When YMn4Si2 (space group Cmmm) is calculated with DFT-PBEsol, the density of electronic states g(E) within roughly 0.4 eV on either side of the Fermi level is 0.674 states/eV per atom.

When monoclinic Sr3MgIn intermetallic (space group C2/c, No. 15) is calculated with DFT-HSE06, the density of electronic states g(E) within roughly 0.4 eV on either side of the Fermi level is 0.595 states/eV per atom.

We ran SOGGA on neutral carbon at an interstitial site in cubic AgGa7 intermetallic (space group Fm-3m, No. 225) (32-atom cell) and found that its density of electronic states g(E) within roughly 0.4 eV on either side of the Fermi level is 0.389 states/eV per atom.

We ran DFT-r2SCAN on a neutral niobium vacancy (site 2 of 2) in monoclinic hafnium niobium titanium oxide HfNb2TiO8 (space group Pm, No. 6) (24-atom cell) and found that its mean outward relaxation of the nearest neighbours around the defect is 0.483 Å and its largest displacement of a host atom is 2.885 Å.